Calculated properties

[PBEsol] HfO₂ doped with 12.5% W (cation-site basis) in the polar orthorhombic Pca2_1 phase, with 6.25% cation vacancies (cation-site basis) as charge compensation, σ = 0, Hf₂₆W₄O₆₄ SQS (one configuration), lowest path found for P reversal of 32 f.u., no constraint on the path (remark: not checked against measurements; the path passes a structure below both polar states; the saddle is unconfirmed): switching barrier = 22.1 meV per formula unit
[r²SCAN+rVV10] Pca2₁ HfO₂ with 6.25% Si on the cation sites, (111)-oriented film at 0% epitaxial strain, biaxial, one Hf₃₀Si₂O₆₄ special quasirandom structure, uniform switching in which polar layers become spacers and vice versa (remark: not checked against measurements; another path to the same state is lower): switching barrier = 40.0 meV per formula unit
[r2SCAN] Pca2₁ Hf₀.₅Zr₀.₅O₂ with 6.25% Ti on the cation sites, ε = +2% (biaxial), (111) film, Hf₁₅Zr₁₅Ti₂O₆₄ SQS supercell, uniform P reversal, oxygen moving across the cation planes via a Pbcm structure (remark: not checked against measurements): switching barrier = 174.5 meV per formula unit, energy of the reversed state relative to the start, with the dopants left in place = 4.9 meV per formula unit, spontaneous polarization (half the charge switched along c) = 76.7 μC/cm²
[r²SCAN+rVV10] Pca2₁ ZrO₂ with 6.25% Si on the cation sites, (001)-oriented film at -2% epitaxial strain, biaxial, one Zr₃₀Si₂O₆₄ special quasirandom structure, uniform switching in which polar layers become spacers and vice versa (remark: not checked against measurements; the path passes a structure below both polar states): switching barrier = 10.8 meV per formula unit
[r²SCAN+rVV10] Gd,Sc-codoped polar orthorhombic (Pca2_1) Hf₀.₅Zr₀.₅O₂ with Gd on 6.25% and Sc on 6.25% of the cation sites and compensating vacancies on 3.12% of the O sites, σ = 0, Hf₁₄Zr₁₄Gd₂Sc₂O₆₂ SQS (one configuration), lowest path found for P reversal of 32 f.u., no constraint on the path (remark: not checked against measurements; the polar phase is strongly distorted): switching barrier = 36.4 meV per formula unit
[LDA] polar orthorhombic (Pca21) Hf0.5Zr0.5O2 with Y on 6.25% of the cation sites and compensating vacancies on 1.56% of the O sites, (111) film at -3% biaxial strain, one quasi-random Hf15Zr15Y2O63 cell, uniform polarization reversal with oxygen crossing the cation planes, through Pbcm (remark: not checked against measurements): switching barrier = 122.9 meV per formula unit, energy of the reversed state relative to the start, with the dopants left in place = 12.3 meV per formula unit, spontaneous polarization (half the charge switched along c) = 66.4 μC/cm²
[r²SCAN+rVV10] polar Pca2₁ ZrO₂ containing Ba on 3.12% of cation sites together with compensating O-site vacancies on 1.56% of O sites, ε = +1% (biaxial), (001) film, Zr₃₁BaO₆₃ SQS supercell, uniform P reversal, oxygen moving across the cation planes via a Pbcm structure (remark: not checked against measurements): switching barrier = 131.1 meV per formula unit, energy of the reversed state relative to the start, with the dopants left in place = -0.1 meV per formula unit, spontaneous polarization (half the charge switched along c) = 65.0 μC/cm²
[r2SCAN] Cd-substituted wurtzite ZnO (8.33% cation-site substitution), σ = 0, Zn₄₄Cd₄O₄₈ SQS (one configuration), lowest path found for P reversal of 48 f.u., no constraint on the path (remark: not checked against measurements): switching barrier = 57.2 meV per formula unit
[r2SCAN] wurtzite Al0.75Sc0.25N with Ga on 16.7% of the cation sites, (0001) film at -2% biaxial strain, one quasi-random Al28Sc12Ga8N48 cell, uniform polarization reversal through the layered hexagonal structure (remark: not checked against measurements): switching barrier = 488.2 meV per formula unit, energy of the reversed state relative to the start, with the dopants left in place = 4.6 meV per formula unit
[PBEsol] polar orthorhombic (Pca21) ZrO₂ with Nb on 12.5% of the cation sites and N on 6.25% of the anion sites, cell relaxed to zero stress, single Zr₂₈Nb₄O₆₀N₄ SQS, all units switched together through Pbcm, oxygen penetrating the cation planes (remark: not checked against measurements): switching barrier = 117.1 meV per formula unit, energy of the reversed state relative to the start, with the dopants left in place = 5.3 meV per formula unit, spontaneous polarization (half the charge switched along c) = 65.6 μC/cm²
[r2SCAN] Mg-substituted wurtzite ZnO (66.7% cation-site substitution), film orientation (0001), biaxial strain 0%, one Mg₃₂Zn₁₆O₄₈ SQS, switching path: uniform, via layered hexagonal (remark: not checked against measurements): switching barrier = 144.3 meV per formula unit, energy of the reversed state relative to the start, with the dopants left in place = -0.2 meV per formula unit
[LDA] polar Pca2₁ ZrO₂ containing Ca on 3.12% of cation sites together with compensating O-site vacancies on 1.56% of O sites, (111)-oriented film at +2% epitaxial strain, biaxial, one Zr₃₁CaO₆₃ special quasirandom structure, uniform switching in which polar layers become spacers and vice versa (remark: not checked against measurements): switching barrier = 26.9 meV per formula unit, energy of the reversed state relative to the start, with the dopants left in place = 13.2 meV per formula unit, spontaneous polarization (half the charge switched along c) = 46.7 μC/cm²
[HSE06 on r²SCAN+rVV10 geometries] B-substituted wurtzite Al₀.₆₇Sc₀.₃₃N (16.7% cation-site substitution), film orientation (0001), biaxial strain -3%, one Al₂₄Sc₁₆B₈N₄₈ SQS, switching path: uniform, via layered hexagonal (remark: not checked against measurements): switching barrier = 290.3 meV per formula unit
[HSE06 on r²SCAN+rVV10 geometries] polar orthorhombic (Pca21) Hf₀.₅Zr₀.₅O₂ with Y on 12.5% of the cation sites and Nb on 12.5% of the cation sites, stress-free cell, one SQS of composition Hf₁₂Zr₁₂Y₄Nb₄O₆₄, uniform +P to -P reversal, polar ↔ spacer layers (remark: not checked against measurements; may be too low, as this method's own top may lie elsewhere; another path to the same state is lower): switching barrier = 23.5 meV per formula unit
[PBEsol] Pca2₁ Hf₀.₅Zr₀.₅O₂ with 3.12% C on the cation sites, σ = 0, Zr₁₆Hf₁₅CO₆₄ SQS (one configuration), lowest path found for P reversal of 32 f.u., no constraint on the path (remark: not checked against measurements): switching barrier = 65.2 meV per formula unit
[r2SCAN] wurtzite ZnO with uncompensated vacancies on 2.08% of the O sites, stress-free, Zn48O47 cell, lowest unconstrained path found for polarization reversal in 48 formula units (remark: not checked against measurements): switching barrier = 58.9 meV per formula unit
[r²SCAN+rVV10] B-substituted wurtzite GaN (4.17% cation-site substitution), film orientation (0001), biaxial strain +3%, one Ga₄₆B₂N₄₈ SQS, switching path: uniform, via layered hexagonal (remark: not checked against measurements): switching barrier = 419.2 meV per formula unit, energy of the reversed state relative to the start, with the dopants left in place = 0.0 meV per formula unit
[HSE06 on r²SCAN+rVV10 geometries] wurtzite AlN with Ca on 4.17% of the cation sites and Ta on 2.08% of the cation sites, stress-free, one quasi-random Al45Ca2TaN48 cell, uniform polarization reversal through the layered hexagonal structure (remark: not checked against measurements): switching barrier = 202.5 meV per formula unit
[LDA] polar orthorhombic (Pca21) Hf0.5Zr0.5O2 with Al on 3.12% of the cation sites and Ta on 3.12% of the cation sites, stress-free, one quasi-random Hf15Zr15AlTaO64 cell, uniform polarization reversal through the tetragonal structure (remark: not checked against measurements): switching barrier = 44.5 meV per formula unit, energy of the reversed state relative to the start, with the dopants left in place = 0.6 meV per formula unit, spontaneous polarization (half the charge switched along c) = 54.8 μC/cm²
[HSE06 on r²SCAN+rVV10 geometries] polar orthorhombic HfO₂ (Pca21) with clustered Ce dopants on 12.5% of the cation sites, free of stress, Hf₂₈Ce₄O₆₄ per cell, easiest unconstrained route found for 180° polarization switching in 32 formula units (remark: not checked against measurements; its saddle is one of uniform reversal): switching barrier = 52.0 meV per formula unit
[HSE06 on r²SCAN+rVV10 geometries] polar Pca2₁ HfO₂ containing Al on 6.25% of cation sites together with compensating O-site vacancies on 1.56% of O sites, biaxially strained (-1%) (111) film, single Hf₃₀Al₂O₆₃ SQS, coherent polarization reversal through the tetragonal structure (remark: not checked against measurements; the tetragonal structure is distorted): switching barrier = 35.8 meV per formula unit
[LDA] polar Pca2₁ Hf₀.₅Zr₀.₅O₂ containing Pb on 9.38% of cation sites together with compensating O-site vacancies on 4.69% of O sites, σ = 0, Zr₁₅Hf₁₄Pb₃O₆₁ SQS (one configuration), lowest path found for P reversal of 32 f.u., no constraint on the path (remark: not checked against measurements): switching barrier = 38.8 meV per formula unit
[r²SCAN+rVV10] Y-substituted wurtzite Al₀.₇₅Sc₀.₂₅N (8.33% cation-site substitution), film orientation (0001), biaxial strain +1%, one Al₃₂Sc₁₂Y₄N₄₈ SQS, switching path: uniform, via layered hexagonal (remark: not checked against measurements): switching barrier = 214.0 meV per formula unit, energy of the reversed state relative to the start, with the dopants left in place = 14.1 meV per formula unit
[HSE06 on r²SCAN+rVV10 geometries] polar orthorhombic (Pca21) ZrO2 with Sc on 12.5% of the cation sites and compensating vacancies on 3.12% of the O sites, stress-free, one quasi-random Zr28Sc4O62 cell, lowest unconstrained path found for polarization reversal in 32 formula units (remark: not checked against measurements; the polar phase is strongly distorted): switching barrier = 10.4 meV per formula unit